First-principles data

[r2SCAN+rVV10] BiMgCdAlTe2 (P63mc): ΔHf = -0.50 eV atom⁻¹
[r2SCAN+rVV10] Se5S (C2): ΔHf = 0.02 eV atom⁻¹
[PBEsol] CuAl3 (P4/mmm): ΔHf = -0.10 eV atom⁻¹
[HSE06+D3] Te3O7 (C2/c): ΔHf = -0.82 eV atom⁻¹
[r2SCAN+rVV10] BiGeTe2 (R-3m): ΔHf = -0.02 eV atom⁻¹
[HSE06] Ca2Ga2O5 (Pnma): ΔHf = -2.46 eV atom⁻¹
[r2SCAN+rVV10] YTc6Si2 (I4/mmm): ΔHf = -0.39 eV atom⁻¹
[r2SCAN+rVV10] Ca4GeSe5 (I4): ΔHf = -1.88 eV atom⁻¹